Calculated properties

rhombohedral GaO$_{4}$YZn in R3m, -0.8% biaxial strain in the (10-10) plane | GGA-PBEsol | energy relative to the unstrained structure 1.385 meV per atom | mean in-plane stress (negative in compression) -1.842 GPa
tetragonal zirconium(IV) oxide (ZrO$_{2}$) in P4$_{2}$/nmc, +2% biaxial strain in the (110) plane, other dimensions held | rigid-ion Morse (force field) (remark: doubtful) | energy relative to the unstrained structure 20.50 meV per atom | mean in-plane stress (negative in compression) 14.23 GPa